{"compound": "tetragonal W3Si2", "space_group": "P4/mbm, tetragonal", "system": "-2% biaxial strain in the (001) plane", "method": "HISS+SOC", "remark": "doubtful", "strain-induced change in total energy [meV atom⁻¹]": 13.60}
{"compound": "Sc2Ti6N", "space_group": "Fm-3m", "system": "-1.5% uniaxial strain along [001]", "method": "CHGNet 0.3.0 (machine-learned potential)", "strain-induced change in total energy [meV atom⁻¹]": 0.268, "axial stress under uniaxial loading (tensile positive) [GPa]": -0.303}
{"compound": "r-BN", "space_group": "R3m", "system": "+1.5% shear strain between [1-100] and [11-20]", "method": "r2SCAN+rVV10", "strain-induced change in total energy [meV atom⁻¹]": 2.258, "shear stress [GPa]": 5.477}
{"compound": "triclinic C4Cl4S3", "space_group": "P-1, triclinic", "system": "-0.75% biaxial strain in the (001) plane", "method": "r2SCAN+D3(BJ)", "strain-induced change in total energy [meV atom⁻¹]": 0.193, "mean in-plane normal stress in the tension-positive convention [GPa]": -0.192}
{"compound": "tetragonal Sr2Sc2O5", "space_group": "P4/mmm, tetragonal", "system": "-3% uniaxial strain along [100], other dimensions held", "method": "DFT (PBEsol)", "strain-induced change in total energy [meV atom⁻¹]": 7.176, "axial stress under uniaxial loading (tensile positive) [GPa]": -5.115}
{"compound": "monoclinic Li2SnGeS4", "space_group": "Cm, monoclinic", "system": "-1.5% biaxial strain in the (100) plane", "method": "DFT (r2SCAN)", "strain-induced change in total energy [meV atom⁻¹]": 2.971, "mean in-plane normal stress in the tension-positive convention [GPa]": -1.367}
{"compound": "cubic CsRbNaYCl6", "space_group": "F-43m, cubic", "system": "-2.4% biaxial strain in the (001) plane, other dimensions held", "method": "DFT-LDA", "strain-induced change in total energy [meV atom⁻¹]": 9.209, "mean in-plane normal stress in the tension-positive convention [GPa]": -2.417}
{"compound": "Zr2CoNi3Ge3", "space_group": "Amm2", "system": "+2% biaxial strain in the (001) plane", "method": "PET-OMat-S (machine-learned potential)", "strain-induced change in total energy [meV atom⁻¹]": 9.957, "mean in-plane normal stress in the tension-positive convention [GPa]": 5.316}
{"compound": "rhombohedral BiNiO3", "space_group": "R3c, rhombohedral", "system": "+2% uniaxial strain along [0001], other dimensions held", "method": "GAM", "strain-induced change in total energy [meV atom⁻¹]": 1.546, "axial stress under uniaxial loading (tensile positive) [GPa]": 2.425}
{"compound": "AuIn", "space_group": "Pnma", "system": "+3.6% uniaxial strain along [100], other dimensions held", "method": "r2SCAN+SOC", "remark": "doubtful", "strain-induced change in total energy [meV atom⁻¹]": 8.965}
{"compound": "Mg2TiO4", "space_group": "Imma", "system": "-1.6% biaxial strain in the (010) plane", "method": "rigid-ion Morse (force field)", "strain-induced change in total energy [meV atom⁻¹]": 4.893, "mean in-plane normal stress in the tension-positive convention [GPa]": -4.540}
{"compound": "rhombohedral ScHf2Fe9", "space_group": "R-3m, rhombohedral", "system": "+1.5% biaxial strain in the (0001) plane", "method": "DFT (PBEsol)", "remark": "doubtful", "strain-induced change in total energy [meV atom⁻¹]": 5.230}
{"compound": "ZrSiS", "space_group": "P4/nmm", "system": "-3% biaxial strain in the (110) plane", "method": "WC", "strain-induced change in total energy [meV atom⁻¹]": 34.93, "mean in-plane normal stress in the tension-positive convention [GPa]": -11.91}
{"compound": "wurtzite CdS", "space_group": "P63mc, hexagonal", "system": "+4.5% shear strain between [0001] and [11-20]", "method": "SevenNet-0 (machine-learned potential)", "strain-induced change in total energy [meV atom⁻¹]": 2.010, "shear stress [GPa]": 0.569}
{"compound": "MgZn6Te7", "space_group": "R3m", "system": "+2.25% biaxial strain in the (11-20) plane, other dimensions held", "method": "PET-OMat-S (machine-learned potential)", "strain-induced change in total energy [meV atom⁻¹]": 8.593, "mean in-plane normal stress in the tension-positive convention [GPa]": 1.972}
{"compound": "TcCuF6", "space_group": "R-3", "system": "+1.5% biaxial strain in the (0001) plane, other dimensions held", "method": "DFT (PBEsol)", "strain-induced change in total energy [meV atom⁻¹]": 0.149, "mean in-plane normal stress in the tension-positive convention [GPa]": 0.821}
{"compound": "cubic TiCo", "space_group": "Pm-3m, cubic", "system": "-1.2% uniaxial strain along [111]", "method": "PET-OMat-S (machine-learned potential)", "strain-induced change in total energy [meV atom⁻¹]": 1.089, "axial stress under uniaxial loading (tensile positive) [GPa]": -2.186}
{"compound": "tetragonal Ti4W5", "space_group": "I4/mmm, tetragonal", "system": "+3.6% uniaxial strain along [100], other dimensions held", "method": "EAM (force field)", "strain-induced change in total energy [meV atom⁻¹]": 14.63, "axial stress under uniaxial loading (tensile positive) [GPa]": 7.360}
{"compound": "In2AlP2As", "space_group": "P3m1", "system": "-1.6% biaxial strain in the (0001) plane", "method": "PET-OMAD-S (machine-learned potential)", "strain-induced change in total energy [meV atom⁻¹]": 5.415, "mean in-plane normal stress in the tension-positive convention [GPa]": -2.247}
{"compound": "orthorhombic MgTi2O4", "space_group": "Cmcm, orthorhombic", "system": "-1.5% biaxial strain in the (001) plane", "method": "PET-OMAD-S (machine-learned potential)", "strain-induced change in total energy [meV atom⁻¹]": 5.208, "mean in-plane normal stress in the tension-positive convention [GPa]": -5.792}
{"compound": "hexagonal CeAuGe", "space_group": "P63mc, hexagonal", "system": "-1.6% biaxial strain in the (11-20) plane", "method": "PET-OMat-S (machine-learned potential)", "strain-induced change in total energy [meV atom⁻¹]": 4.924, "mean in-plane normal stress in the tension-positive convention [GPa]": -2.217}
{"compound": "orthorhombic Mn3Co2Ni7", "space_group": "Pmmm, orthorhombic", "system": "-1.5% uniaxial strain along [100]", "method": "MEAM (force field)", "strain-induced change in total energy [meV atom⁻¹]": 1.073, "axial stress under uniaxial loading (tensile positive) [GPa]": -2.006}
{"compound": "orthorhombic PdSn3", "space_group": "Cmce, orthorhombic", "system": "+3% biaxial strain in the (100) plane, other dimensions held", "method": "DFT (r2SCAN)", "remark": "doubtful", "strain-induced change in total energy [meV atom⁻¹]": 22.13}
{"compound": "orthorhombic MgV2O5", "space_group": "Cmcm, orthorhombic", "system": "+2.4% uniaxial strain along [001], other dimensions held", "method": "PET-OMat-S (machine-learned potential)", "strain-induced change in total energy [meV atom⁻¹]": 3.278, "axial stress under uniaxial loading (tensile positive) [GPa]": 3.284}
{"compound": "CoPd2NiSi4", "space_group": "Pm", "system": "-3% biaxial strain in the (001) plane", "method": "DFT (r2SCAN)", "remark": "doubtful", "strain-induced change in total energy [meV atom⁻¹]": 26.81}
{"compound": "rhombohedral Rb3SbF6", "space_group": "R3, rhombohedral", "system": "-1% biaxial strain in the (0001) plane", "method": "DFT (r2SCAN)", "strain-induced change in total energy [meV atom⁻¹]": 1.083, "mean in-plane normal stress in the tension-positive convention [GPa]": -0.632}
{"compound": "tetragonal VNbO5", "space_group": "P4/nmm, tetragonal", "system": "+0.75% uniaxial strain along [100]", "method": "PET-OMAD-S+D3(BJ) (machine-learned potential)", "strain-induced change in total energy [meV atom⁻¹]": 0.278, "axial stress under uniaxial loading (tensile positive) [GPa]": 0.933}
{"compound": "monoclinic Ga4PAsSb2", "space_group": "Cm, monoclinic", "system": "+2.25% shear strain between [001] and [010]", "method": "DFT (PBEsol)", "strain-induced change in total energy [meV atom⁻¹]": 1.444, "shear stress [GPa]": 0.835}
{"compound": "orthorhombic Ag2GeS3", "space_group": "Cmc21, orthorhombic", "system": "-1.2% uniaxial strain along [010]", "method": "DFT (PBEsol)", "strain-induced change in total energy [meV atom⁻¹]": 0.521, "axial stress under uniaxial loading (tensile positive) [GPa]": -0.589}
{"compound": "orthorhombic Mg3TeSe2", "space_group": "Immm, orthorhombic", "system": "+2% biaxial strain in the (010) plane", "method": "PET-OMat-S (machine-learned potential)", "strain-induced change in total energy [meV atom⁻¹]": 6.105, "mean in-plane normal stress in the tension-positive convention [GPa]": 2.048}
{"compound": "monoclinic FeSbTe", "space_group": "P21/c, monoclinic", "system": "+0.75% uniaxial strain along [100]", "method": "PET-OMAD-S (machine-learned potential)", "strain-induced change in total energy [meV atom⁻¹]": 0.589, "axial stress under uniaxial loading (tensile positive) [GPa]": 1.295}
{"compound": "tetragonal FeGaO4", "space_group": "I41md, tetragonal", "system": "+0.8% biaxial strain in the (001) plane", "method": "CHGNet 0.3.0 (machine-learned potential)", "strain-induced change in total energy [meV atom⁻¹]": 0.653, "mean in-plane normal stress in the tension-positive convention [GPa]": 1.199}